tetragonal Ru-Sn compound RuSn2 (I4/mcm, #140) by r2SCAN => permittivity at 633 nm (ε1) 1.8, permittivity at 633 nm (ε2) 8.4
C14H8N4S2 (P21/c) by HSE06 => theoretical least direct gap 2.31 eV, theoretical band gap with spin-orbit coupling 2.30 eV
orthorhombic strontium zinc sulfide SrZnS2 (Pnma, #62) by r2SCAN => formation energy -1.6 eV per atom
orthorhombic V-Fe-Pt compound V2FePt3 (Cmmm, #65) by r2SCAN => bulk modulus 213 GPa
PrNpO4 (R-3m) by HSE06 (remark: 4f levels left out) => theoretical band gap 2.3 eV
orthorhombic sodium lithium aluminum phosphide Na2LiAlP2 (Cmce, #64) by r2SCAN => bulk over shear modulus 1.42, longitudinal sound speed 6.37 km/s, transverse sound speed 3.84 km/s, mean sound speed 4.25 km/s, Debye temperature 476 K, minimum lattice thermal conductivity 1.1 W/(m K)
orthorhombic barium tantalum arsenide Ba3TaAs4 (Pnma, #62) by r²SCAN+rVV10 => nearest neighbours (Ta–As) 2.41 Å, nearest neighbours (Ba–As) 3.23 Å
cubic ordered Hg0.75Cd0.25Te (P-43m, #215) by r²SCAN+rVV10 => states at the Fermi level per eV per atom of its element (Hg 5d) 0.00, states at the Fermi level per eV per atom of its element (Cd 4d) 0.00, states at the Fermi level per eV per atom of its element (Te 5s) 0.00, states at the Fermi level per eV per atom of its element (Te 5p) 0.004
triclinic potassium chromium fluoride KCr2F12 (P-1, #2) by r²SCAN+U+rVV10 => magnetisation 0.061 T, spin polarisation at Fermi level 100 %
BaSr4Mo5O15 (P4/mmm) by r²SCAN+U => field gradient Vzz (Ba) 3.08 ×10²¹ V/m², field gradient's asymmetry (Ba) 0.00, quadrupole coupling size (Ba) 17.6 MHz, highest NQR line (Ba) 8.80 MHz
tetragonal rubidium gold iodide Rb5AuI4 (I4/mmm, #139) by r²SCAN+rVV10 => formation energy -1.4 eV per atom
C25H27N3O4 (P1) by r²SCAN+rVV10 => electron density of states mass 8.1 m_e, effective density of conduction states at 300 K 5.8e+20 per cm³, distance to the next conduction band 1.35 eV, hole mass 6.0 m_e, hole density of states mass 6.1 m_e, effective density of valence states at 300 K 3.8e+20 per cm³
triclinic Cu2C3S3 (P-1, #2) by r2SCAN => plasma frequency 1.72 eV, rms Fermi velocity 3.61 ×10⁵ m/s, resistivity times mean free path 64.6 ×10⁻¹⁶ Ω m², lowest plasma frequency 1.01 eV, highest plasma frequency 2.32 eV, resistivity times mean free path along best axis 39.5 ×10⁻¹⁶ Ω m²
orthorhombic strontium europium zinc telluride SrEuZnTe3 (Cmcm, #63) by r²SCAN+rVV10 => other spins edge below the valence band top 1.64 eV, other spins edge above the conduction band bottom 0.21 eV
cubic Ti-Zn-In compound Ti6ZnIn (Pm-3, #200) by r2SCAN => magnetic moment 0.0 μB per atom
rhombohedral bismuth antimonide BiSb3 (R-3m, #166) by r²SCAN+rVV10 => absorption of a small sphere in water (400 to 700 nm) 7.2 μm²/μm³, absorption of a small sphere in water (700 to 1350 nm) 2.5 μm²/μm³